PBEsol on HSE06 geometries predicts that a complex of C replacing B and C replacing B in BN in F-43m, No. 216 (charge +1, spin 1/2, about Cs symmetry, nucleus: B with 4 N at 1.55 to 1.57 Å, 2.35 Å from the atom with the most spin, mean of 2 alike) has an isotropic ¹¹B hyperfine coupling a of 17.3 MHz, an axial ¹¹B hyperfine coupling b (A∥ = a + 2b) of 1.31 MHz, a quadrupole coupling eQVzz/h of ¹¹B of 0.41 MHz and a net spin on the atom (in its Voronoi cell) of 0.021 electrons.